First-principles data

Compound  Space group  System  Theory  Free-carrier plasma energy [eV]
CuAsTe  Pnma, orthorhombic  wavelength: 2500, thickness: 10  r2SCAN+rVV10, from the optical spectrum  1.85
ScNb2O6  P2_1/c, monoclinic  -  r2SCAN, from the optical spectrum  1.93
MnFe2Co3  P-3m1, trigonal  -  r2SCAN, from the optical spectrum  4.41
ZrCu5  F-43m  wavelength: 633, thickness: 10  PBEsol, from the optical spectrum  3.92